Computed values

* B2 RuV (space group Pm-3m), point defect Re_V, 1 in 16: r²SCAN substitution energy 0.95 eV